Calculated properties

At the PBEsol level, a free-standing 2D crystal of CdBr<sub>2</sub> (cadmium bromide) shows an average in-plane Young's modulus Y<sub>2D</sub> of 25.60 N/m.
According to PET-OMAD-S (machine-learned potential), a free-standing 2D crystal of HfO<sub>2</sub> (hafnium oxide) has an average in-plane Young's modulus Y<sub>2D</sub> of 156.1 N/m.